Computed values

Q: What does DFT (PBEsol) give for RhPd3 (Pmmm)?
A: The ρ is 12.26 g cm⁻³, the mean nearest-neighbour distance is 2.701 Å, the cell length a is 2.729 Å, the b-axis lattice constant is 3.833 Å, the unit cell dimension c is 5.465 Å and the d_min(Rh–any atom) is 2.708 Å.

Q: What does GW (G0W0 from PBE) give for TeBr (P-1)?
A: The calculated band gap Eg is 1.5 eV.